1. Pb2B2SiO7 [P-421m], on the lattice of Ca2B2SiO7: HSE06+BSE n(589 nm) with excitonic effects 2.241
2. Pb2HfZrO6 [Fm-3m], on the lattice of Pb2HfTiO6: G0W0+BSE n(589 nm) with excitonic effects 2.669